{"formula": "Rb2NaScF6", "sg": "#225", "xc": "r2SCAN shifted to the HSE06 gap", "static refractive index n(0)": 1.45, "electronic dielectric constant": 2.11, "refractive index n (λ = 589 nm)": 1.46, "Abbe coefficient": 95, "optical absorption edge at 1 μm⁻¹ (direct transitions only) [eV]": 9.46, "computed onset energy in excess of the band gap Eg [eV]": 0.08}